compound	space group	system	functional	remark	result
hexagonal Zn$_3$STe$_2$	P6$_3$mc, #186	-	TM	-	calculated widest gap in the density of states around E$_F$ 0.539 eV; calculated energy gap between occupied and unoccupied states 0.539 eV
(10-10) trigonal SrBa$_2$S$_3$ surface	P-3m1, #164	7.6 Å film	LDA	-	calculated min. direct gap 2.135 eV
tetragonal GaMn$_4$CuSe$_8$	I-4m2, #119	-	LDA	-	average DOS within approximately ±0.4 eV of the Fermi level 0.441 states/eV per atom; spin polarisation near the Fermi level 58.96 %; max. atomic spin moment m$_s$ 4.110 μB
rhombohedral YCaSeS	R3m, #160	neutral Ca on the Y site, 28-atom cell	vdW-DF2	-	average DOS within approximately ±0.4 eV of the Fermi level 0.352 states/eV per atom
(1 0 0) tetragonal ordered Ta$_{0.875}$Nb$_{0.125}$ surface	I4/mmm, #139	4.6 Å film	HSE06	-	E$_{vac}$ − E$_F$ 4.68 eV
monoclinic PdF$_5$	C2/c, #15	neutral Pd vacancy, 36-atom cell, Pd-rich	r²SCAN+D3(BJ)	-	formation energy E$_f$ 6.71 eV
LaPtAuGa2	P4/nmm	(110) surface, 6.6 Å film	OFR2	-	calculated energy gap 0.00 eV
In2Al4N3P3	P1	Cd substituting for In (site 1 of 2), 1 in 4	r²SCAN+SOC	-	average DOS within approximately ±0.4 eV of the Fermi level 0.122 states/eV per atom
trigonal GaSiO$_3$	P-31m, #162	-	HSE06	-	atomic volume 11.4 Å³ per atom
trigonal FeMg$_2$BaH$_8$	P-3m1, #164	neutral O interstitial defect, 36-atom cell, from the pure elements	HSE06	-	formation energy E$_f$ -3.47 eV
(1 1 0) tetragonal PdMoHf$_4$ surface	P4/mmm, #123	9.4 Å film	PBEsol+DMFT	-	largest screened d-shell local moment in the paramagnetic phase 0.277 μB; largest instantaneous d-shell magnetic moment 1.800 μB; ratio of the quasiparticle effective mass to the band mass 1.060
MgPt3	Pm-3m	(311) surface, 10.6 Å film	HSE06	-	average DOS within approximately ±0.2 eV of the Fermi level 0.554 states/eV per atom
(1 0 0) tetragonal PdNa$_2$H$_4$ surface	I4/mmm, #139	13.1 Å film	LDA	-	electron affinity χ 3.81 eV
hexagonal Zr$_5$Si$_4$	P6$_3$/mcm, #193	In substituting for Si (13-fold site), 1 in 16	PBEsol	-	ΔE$_{sub}$ 1.40 eV
RbK3Ag2Sb2	Pm	neutral Sb-on-Ag antisite, 32-atom cell, from the pure elements	LDA	doubtful: it includes the strain energy of another functional's geometry	formation energy E$_f$ 0.41 eV
Zr10FeSb5	C2	Ti substituting for Zr (6-fold site), 1 in 20	PBEsol	-	average DOS within approximately ±0.4 eV of the Fermi level 0.857 states/eV per atom; spin polarisation near the Fermi level 0.00 %; M$_{tot}$ per cell 3.022 μB; max. atomic spin moment m$_s$ 1.617 μB